DFT results

Ga2Sc2AlN5 (R3m), at 12 GPa / DD-r2SCANH / theoretical energy gap 1.96 eV
La4O (Pm-3m, #221) / HISS / theoretical energy gap 0.00 eV
VW2HfC4 (P4/mmm, #123), keeping the HfTa2VC4 lattice / DFT (PBEsol) / theoretical energy gap 0.00 eV
GeSiC (Imm2, #44), uniaxial strain ε = +3% along [100] / optB88-vdW / theoretical energy gap 0.17 eV
Hg4ZnSSe4 (Imm2, #44), keeping the ZnCd4SSe4 lattice / hybrid DFT (HSE06) / theoretical energy gap 0.27 eV
YCaAsS (R3m, #160) / hybrid DFT (HSE06) / theoretical energy gap 1.01 eV
PtTiSi (F-43m, #216), biaxial ε∥ = +2%, (110) plane / DFT-LDA / theoretical energy gap 0.68 eV
Ni2Co5Mn (I4/mmm, #139), keeping the MnCo5Pt2 lattice / AM05 / theoretical energy gap 0.00 eV
wurtz-stannite CZSiS, uniaxial strain ε = +1.5% along [001] / hybrid DFT (HSE06) / theoretical energy gap 2.68 eV; vs experiment: unstrained Cu2ZnSiS4 (orthorhombic, wurtzite-derived, Pmn21): band gap 3.04 eV
AgZn2AlS3O (Cm) / DFT (r2SCAN) / theoretical energy gap 1.59 eV
GeAsSe (Pnna, #52), uniaxial strain ε = +0.75% along [010] / RS-DDH / theoretical energy gap 2.14 eV
Al2CuKSe4 (I-4, #82) / DFT (PBEsol) / theoretical energy gap 0.67 eV
Pd2LaSi (R-3m, #166) / hybrid DFT (HSE06) / theoretical energy gap 0.00 eV
ZrSiO4 (I41/amd), +1% biaxial strain in the (110) plane / hybrid DFT (HSE06) / theoretical energy gap 6.41 eV; vs experiment: unstrained ZrSiO4 (body-centred tetragonal, I41/amd): band gap 6.5 eV (approximate experimental value)
CSi3 (P-6m2, #187), biaxial ε∥ = +2.25%, (0001) plane / sX-LDA / theoretical energy gap 0.00 eV
HgMgSe2 (P-4m2, #115), +3.6% biaxial strain parallel to (001), zero out-of-plane strain / hybrid DFT (HSE06) / theoretical energy gap 1.31 eV